Calculated properties

[PBE0-D3(BJ)] gas-phase reaction SnH3(iPr) → SnH3 + iPr: R(Sn-C_LG) in the reactant, LG = leaving group = 2.163 angstrom, total bond order to the leaving ligand (Wiberg-Mayer analysis) = 0.88, reciprocal of the compliance constant of the bond that breaks = 198 N/m, Bader fragment charge of the leaving ligand before dissociation = -0.32 e, electronic dissociation energy to frozen fragments = 289 kJ mol⁻¹
[PBE0-D3(BJ)] gas-phase reaction SnMe3(iBu) → SnMe3 + iBu: R(Sn-C_LG) in the reactant, LG = leaving group = 2.162 angstrom, total bond order to the leaving ligand (Wiberg-Mayer analysis) = 0.86, reciprocal of the compliance constant of the bond that breaks = 203 N/m, Bader fragment charge of the leaving ligand before dissociation = -0.38 e, electronic dissociation energy to frozen fragments = 316 kJ mol⁻¹
[PBE0-D3(BJ)] gas-phase reaction Sn(CF3)4 → Sn(CF3)3 + CF3: R(Sn-C_LG) in the reactant, LG = leaving group = 2.209 angstrom, total bond order to the leaving ligand (Wiberg-Mayer analysis) = 0.79, reciprocal of the compliance constant of the bond that breaks = 186 N/m, Bader fragment charge of the leaving ligand before dissociation = -0.40 e, electronic dissociation energy to frozen fragments = 262 kJ mol⁻¹
[PBE0-D3(BJ)] gas-phase reaction SnMe2 → SnMe + Me: R(Sn-C_LG) in the reactant, LG = leaving group = 2.190 angstrom, total bond order to the leaving ligand (Wiberg-Mayer analysis) = 0.93, reciprocal of the compliance constant of the bond that breaks = 180 N/m, Bader fragment charge of the leaving ligand before dissociation = -0.45 e, electronic dissociation energy to frozen fragments = 285 kJ mol⁻¹